{"formula": "the reaction Al(N(CH3)2)* → Al* + N(CH3)2* on Al/Cu-terminated η2-CuAl(001) (axes b < c < a)", "xc": "rev-vdW-DF2", "length of the breaking Al-N bond in the transition state [angstrom]": 3.37, "imaginary frequency of the transition state (magnitude, rigid slab) [cm⁻¹]": 108, "net Bader charge on the adsorbate in the activated complex [e]": -0.77, "ZPE correction to Ea,fwd [eV]": -0.07}
{"formula": "an O vacancy with added N near the interface of amorphous SiO2 on amorphous InGaZnO4", "case": "2.2 Å into the amorphous InGaZnO4 from interface 1", "xc": "HISS", "remark": "one site in one model; a metastable level in HSE06; the passivant doesn't stay bonded at the defect; the defect moves or rebonds away from this site; a nearby site is lower; a lower state of another sort isn't counted; includes a wider rearrangement of the stack; an unsure charge correction; the same calculation in HSE06 missed its lab check", "ε(+5/+4) − E_VBM, a-InGaZnO4 [eV]": 2.33}
{"formula": "beta-silicon nitride", "case": "complex of a B atom occupying a Si lattice site and an Al atom occupying a Si lattice site (B_Si–Al_Si), charge -1, spin 1/2, about Cs symmetry, nucleus: Si with 4 N at 1.71 to 1.78 Å, 1.78 Å from the atom with the most spin", "xc": "DD-PBE0 on HSE06 geometries", "Voronoi spin population of the atom [electrons]": 0.006}
{"formula": "amorphous oxide of Ga and Zn in the atomic ratio 1:5", "case": "Zn atom (bonded to 4 O; 3.59 Å from the defect) at interstitial H (charge -1; as a hydroxyl; nearest metals Ga at 2.4 Å, Zn at 2.4 Å, Zn at 2.8 Å, Zn at 3.0 Å and Zn at 3.1 Å)", "xc": "r2SCAN", "remark": "not checked against measurements; a learned potential made the glass; metals trap two of the electrons, and in HSE06 such forms are almost never as stable as charge +1; includes a lasting rearrangement of the glass; without the cell's charged background, about 0.2 eV higher per unit of positive charge; with the core hole its sign may differ", "Zn 1s binding energy shift without final-state effects, relative to the Zn average in the defect-free film [eV]": -0.11, "initial-state zinc 1s core-electron binding energy minus that of the same atom without the defect [eV]": -0.03}